Simulation summary

GGA-PBEsol gives a S(Cl) center in Na6O2BrCl (Fm-3m) (site fraction 1/4) a net spin magnetic moment per cell of 0.997 Bohr magnetons and a largest on-site spin moment of 0.130 Bohr magnetons. GGA-PBEsol predicts that a Co(Cr) center in O3-type sodium thiochromite (R-3m) (site fraction 1/7) has a net spin magnetic moment per cell of 18 Bohr magnetons and a largest on-site spin moment of 2.668 Bohr magnetons. PBE0 predicts that C substituting for N (next to 6 Sc) in YSc4N5 (C2/m) (1 in 15) (remark: doubtful) has a net spin magnetic moment per cell of 0.250 Bohr magnetons and a largest on-site spin moment of 0.086 Bohr magnetons. GGA-PBEsol predicts that Ge substituting for N (next to 3 V) in Sb3V3N8 (R3) (1 in 16) has a net spin magnetic moment per cell of 0.926 Bohr magnetons and a largest on-site spin moment of 0.121 Bohr magnetons. DFT-LDA gives a V(Si)× center (site 7 of 7) in Ge2Si7C3 (Cm) (36-atom simulation cell) (remark: doubtful) a net spin magnetic moment per cell of 0.010 Bohr magnetons. HSE predicts that a Cu(Mn) center in ZnMnS2 (P4/mmm) (site fraction 1/8) has a net spin magnetic moment per cell of 33.93 Bohr magnetons and a largest on-site spin moment of 4.281 Bohr magnetons. GGA-PBEsol predicts that a N(i)× center in Al4InN5 (R-3m) (40-atom simulation cell) has a net spin magnetic moment per cell of 1 Bohr magnetons and a largest on-site spin moment of 0.214 Bohr magnetons. r²SCAN+D3(BJ)-ATM predicts that a V(Ga)× center in GaCu2ScO4 (P-3m1) (32-atom simulation cell) has a net spin magnetic moment per cell of 3 Bohr magnetons and a largest on-site spin moment of 0.234 Bohr magnetons.